Calculated properties

r2SCAN+rVV10 gives a shorted capacitor of wurtzite GaN (0001) between NiAl(110) electrodes (8 cation planes thick, CsCl-type NiAl strained to fit the film, abrupt single-domain model) (remark: not checked against measurements) a lower principal strain of the electrode to fit the film (positive if tensile) of -3.6 % and a higher principal strain of the electrode to fit the film (positive if tensile) of -1.6 %.